{"formula": "B2O3-II", "case": "(100) face, O-terminated, with B beneath", "xc": "DFT (r2SCAN)", "surface energy per unit area [J/m^2]": 0.81, "observed": "B2O3 (phase not stated): mean surface energy = 0.096 J/m² (solid)"}
{"formula": "TaNbC", "sg": "C2/m", "case": "(100) face, TaNb-terminated, with 2 C beneath", "xc": "DFT (r2SCAN)", "surface energy per unit area [J/m^2]": 2.88}
{"formula": "La2GaN3", "sg": "C2/c", "case": "(010) surface, ending in half a plane of Ga4N2 over La2N3", "xc": "DFT (r2SCAN)", "surface energy per unit area [J/m^2]": 1.14}
{"formula": "CaPdP2O7", "sg": "Imma", "case": "(001) face, terminated by a half-occupied layer of Pd, with 2 O beneath", "xc": "DFT (r2SCAN)", "surface energy per unit area [J/m^2]": 0.66}
{"formula": "CsGdS2", "sg": "R-3m", "case": "(10-14) face, S-terminated, with CsGd beneath", "xc": "r2SCAN+rVV10", "surface energy per unit area [J/m^2]": 0.47}
{"formula": "LaSb3O9", "sg": "Cmcm", "case": "(110) face, terminated by a half-occupied layer of O, with a half-occupied layer of Sb, a half-occupied layer of O and 2 O beneath", "xc": "DFT (r2SCAN)", "surface energy per unit area [J/m^2]": 1.41}
{"formula": "bcc Ca", "case": "(211) face, terminated by a half-occupied layer of Ca, with Ca beneath", "xc": "DFT (r2SCAN)", "surface energy per unit area [J/m^2]": 0.56}
{"formula": "Mg6Ge2Si", "sg": "Immm", "case": "(001) face, terminated by a half-occupied layer of Mg2Si, with Mg2Ge beneath", "xc": "DFT (r2SCAN)", "surface energy per unit area [J/m^2]": 0.85}